Task: estimate the r2SCAN+rVV10 result for K2AuCl4 (P4/mmm, No. 123).
Answer: me* (DOS) 14 m_e, CB effective density of states at room temperature 1.4e+21 cm⁻³, energy difference from the first conduction band to the next with the same spin 1.78 eV, hole effective mass mh* 4.6 m_e, hole density-of-states effective mass 11 m_e and effective density of states in the valence band at room temperature 9.1e+20 cm⁻³

Q: What does r²SCAN give for RbNaTiO3 (C2/c, No. 15)?
A: The me* (DOS) is 2.6 m_e, the CB effective density of states at room temperature is 1e+20 cm⁻³, the E_CB2 − E_CB1 is 0.61 eV, the hole effective mass mh* is 3.4 m_e, the hole density-of-states effective mass is 5.7 m_e and the effective density of states in the valence band at room temperature is 3.4e+20 cm⁻³.

Q: What does r2SCAN+rVV10 give for ordered Hg0.25Cd0.75Te (I-42m, No. 121)?
A: The me* (DOS) is 0.067 m_e, the CB effective density of states at room temperature is 4.3e+17 cm⁻³, the E_CB2 − E_CB1 is 1.85 eV, the hole effective mass mh* is 0.55 m_e, the hole density-of-states effective mass is 1.5 m_e and the effective density of states in the valence band at room temperature is 4.7e+19 cm⁻³.

Q: What does r²SCAN give for Rb2N2F (C2/m, No. 12)?
A: The me* (DOS) is 4.2 m_e, the CB effective density of states at room temperature is 2.1e+20 cm⁻³, the energy difference from the first conduction band to the next with the same spin is 0.28 eV, the hole effective mass mh* is 1.6 m_e, the hole density-of-states effective mass is 5.7 m_e and the effective density of states in the valence band at room temperature is 3.4e+20 cm⁻³.